TM gives WGeSi (F222, #22) a cell volume per atom of 14.1 Å³/atom.